Simulation summary

Q: What does PBEsol on r²SCAN+rVV10 geometries give for an unsupported 8-cation-layer (110) slab cleaved from ferroelectric o-ZrO2 (Pca21) (polar axis [001], F-substituted surfaces, 2 O per 37 Å² on each face exchanged for 2 F apiece) (remark: not checked against measurements)?
A: The surface energy (mean of both faces, relative to the crystal and free HF and H2O at 0 K) is -0.47 J/m2, the energy relative to the bulk monoclinic (P21/c) phase and free HF and H2O at 0 K is -85.2 meV per cation, the energy of the crystal that it was cut from relative to the bulk monoclinic (P21/c) phase is 52.3 meV per cation, the energy change from the bare film (per O replaced by 2 F, taking up HF and giving off H2O, negative if favorable) is -2.321 eV and the magnitude of the difference between its faces' vacuum levels is 0.01 eV.